{"compound": "amorphous SiO2 with a surface concentration of 1.4 free –OH sites/nm²", "system": "etch step (*O)3Si(OH) + HF(g) + NH3(g) → (*O)3SiF + H2O(g) + NH3(g) (HF replacing OH, with NH3 as the proton's relay), initial d(Si-O) = 1.62, 1.64, 1.64, 1.66 Å at the reacting Si, 1.62 Å bond broken, cell area 1.45 nm²", "method": "r2SCAN+rVV10", "remark": "one patch of a glass that a learned potential made; one site of one small amorphous model; other bonds change too; the surface is metastable, as it has a lower form", "highest occupied orbital energy ε_HOMO of the slab relative to E_vac (post-step, any volatile product removed) [eV]": -8.05, "lowest unoccupied orbital energy ε_LUMO of the slab relative to E_vac (post-step, any volatile product removed) [eV]": -2.21, "outward surface dipole change per cell from before to after the step, with any gas-phase product removed [e Å]": -0.01}
{"compound": "a-InGaZnO4 (low density, 5.24 g/cc)", "system": "O atom (bonded to 2 In and 1 Zn; to 1 In and 2 Zn without the defect; 2.58 Å from the defect) at an O vacancy holding two H (charge 0; as two H on metals; the missing O was bonded to 2 Ga and 1 Zn; nearest metals Zn at 1.7 Å, Ga at 2.0 Å, Ga at 2.7 Å, Zn at 2.8 Å and Zn at 3.5 Å)", "method": "LAK on r2SCAN geometries", "remark": "such values missed their lab check; a learned potential made the glass; includes a lasting rearrangement of the glass", "¹⁷O quadrupolar coupling constant C_Q [MHz]": 3.27}